First-principles data

HfAl2 in I41/amd | r2SCAN meta-GGA | colour CIELAB (L*) 79 | colour CIELAB (a*) 2 | colour CIELAB (b*) 0.00 | colour CIELAB (C*) 2
MgPd2Ag6 in C2/m | r2SCAN meta-GGA | nearest neighbours (Mg–Pd) 2.79 Å | nearest neighbours (Ag–Ag) 2.82 Å | nearest neighbours (Pd–Ag) 2.84 Å